First-principles data

r2SCAN+U run on triclinic V₄O₅F₇ [P1] finished: Pugh's ductility index (B/G) = 0.70, longitudinal acoustic velocity = 5.33 km s⁻¹, transverse wave speed c_T = 3.73 km s⁻¹, Debye velocity = 4.05 km s⁻¹, θ_D = 522 K, κ_ph,min = 1.3 W/m-K
r²SCAN run on monoclinic Ca₂Zn₂Al₃ [C2/m] (remark: metallic, and in good metals electrons carry most of the heat) finished: Pugh's ductility index (B/G) = 1.45, longitudinal acoustic velocity = 5.64 km s⁻¹, transverse wave speed c_T = 3.38 km s⁻¹, Debye velocity = 3.74 km s⁻¹, θ_D = 406 K, κ_ph,min = 0.92 W/m-K
r²SCAN run on Sr6BiO8 [Fm-3m] (remark: metallic, and in good metals electrons carry most of the heat) finished: Pugh's ductility index (B/G) = 1.68, longitudinal acoustic velocity = 5.37 km s⁻¹, transverse wave speed c_T = 3.09 km s⁻¹, Debye velocity = 3.44 km s⁻¹, θ_D = 391 K, κ_ph,min = 0.94 W/m-K
r²SCAN run on tetragonal Y₂VZnN [P4/mmm] (remark: metallic, and in good metals electrons carry most of the heat) finished: Pugh's ductility index (B/G) = 1.50, longitudinal acoustic velocity = 5.96 km s⁻¹, transverse wave speed c_T = 3.55 km s⁻¹, Debye velocity = 3.93 km s⁻¹, θ_D = 441 K, κ_ph,min = 1.0 W/m-K
r²SCAN run on orthorhombic La₆Zn₅Sn [Cmmm] (remark: metallic, and in good metals electrons carry most of the heat) finished: Pugh's ductility index (B/G) = 2.34, longitudinal acoustic velocity = 3.44 km s⁻¹, transverse wave speed c_T = 1.80 km s⁻¹, Debye velocity = 2.01 km s⁻¹, θ_D = 198 K, κ_ph,min = 0.43 W/m-K
r²SCAN run on trigonal NbWFe₄ [P3̄m1] (remark: metallic, and in good metals electrons carry most of the heat) finished: Pugh's ductility index (B/G) = 1.94, longitudinal acoustic velocity = 5.73 km s⁻¹, transverse wave speed c_T = 3.17 km s⁻¹, Debye velocity = 3.53 km s⁻¹, θ_D = 444 K, κ_ph,min = 1.2 W/m-K
r²SCAN run on TiNb6Mn2 [C2/m] (remark: metallic, and in good metals electrons carry most of the heat) finished: Pugh's ductility index (B/G) = 2.67, longitudinal acoustic velocity = 4.93 km s⁻¹, transverse wave speed c_T = 2.47 km s⁻¹, Debye velocity = 2.77 km s⁻¹, θ_D = 321 K, κ_ph,min = 0.83 W/m-K
r2SCAN+rVV10 run on cubic CuZnCr₄Te₈ [F4̄3m] (remark: metallic, and in good metals electrons carry most of the heat) finished: Pugh's ductility index (B/G) = 2.70, longitudinal acoustic velocity = 3.83 km s⁻¹, transverse wave speed c_T = 1.91 km s⁻¹, Debye velocity = 2.14 km s⁻¹, θ_D = 217 K, κ_ph,min = 0.49 W/m-K
r²SCAN run on cubic Mg₇TiH₁₆ [Fm3̄m] (remark: metallic, and in good metals electrons carry most of the heat) finished: Pugh's ductility index (B/G) = 1.98, longitudinal acoustic velocity = 7.77 km s⁻¹, transverse wave speed c_T = 4.27 km s⁻¹, Debye velocity = 4.76 km s⁻¹, θ_D = 693 K, κ_ph,min = 2.2 W/m-K
r²SCAN run on monoclinic SnRuS [P2₁/c] (remark: metallic, and in good metals electrons carry most of the heat) finished: Pugh's ductility index (B/G) = 2.33, longitudinal acoustic velocity = 5.12 km s⁻¹, transverse wave speed c_T = 2.68 km s⁻¹, Debye velocity = 2.99 km s⁻¹, θ_D = 335 K, κ_ph,min = 0.82 W/m-K
r²SCAN run on triclinic In₅Ga₂Sn [P1̄] (remark: metallic, and in good metals electrons carry most of the heat) finished: Pugh's ductility index (B/G) = 3.93, longitudinal acoustic velocity = 2.92 km s⁻¹, transverse wave speed c_T = 1.27 km s⁻¹, Debye velocity = 1.44 km s⁻¹, θ_D = 146 K, κ_ph,min = 0.36 W/m-K
r2SCAN+rVV10 run on triclinic C₉H₁₃ClN₂O₂ [P1̄] finished: Pugh's ductility index (B/G) = 3.03, longitudinal acoustic velocity = 3.47 km s⁻¹, transverse wave speed c_T = 1.66 km s⁻¹, Debye velocity = 1.87 km s⁻¹, θ_D = 265 K, κ_ph,min = 0.85 W/m-K
r²SCAN run on orthorhombic RbBi(SCN)₄ [P2₁2₁2] finished: Pugh's ductility index (B/G) = 1.43, longitudinal acoustic velocity = 2.79 km s⁻¹, transverse wave speed c_T = 1.68 km s⁻¹, Debye velocity = 1.85 km s⁻¹, θ_D = 201 K, κ_ph,min = 0.45 W/m-K
r²SCAN run on orthorhombic ScPd₅ [Cmmm] (remark: metallic, and in good metals electrons carry most of the heat) finished: Pugh's ductility index (B/G) = 2.80, longitudinal acoustic velocity = 4.88 km s⁻¹, transverse wave speed c_T = 2.40 km s⁻¹, Debye velocity = 2.70 km s⁻¹, θ_D = 322 K, κ_ph,min = 0.87 W/m-K
r²SCAN run on monoclinic Li₂CeS₃ [C2/c] finished: Pugh's ductility index (B/G) = 1.92, longitudinal acoustic velocity = 4.77 km s⁻¹, transverse wave speed c_T = 2.64 km s⁻¹, Debye velocity = 2.95 km s⁻¹, θ_D = 322 K, κ_ph,min = 0.75 W/m-K
r²SCAN run on triclinic Lu₄(Te₄O₁₀)(SO₄)₄ [P1̄] finished: Pugh's ductility index (B/G) = 1.13, longitudinal acoustic velocity = 3.56 km s⁻¹, transverse wave speed c_T = 2.27 km s⁻¹, Debye velocity = 2.50 km s⁻¹, θ_D = 305 K, κ_ph,min = 0.76 W/m-K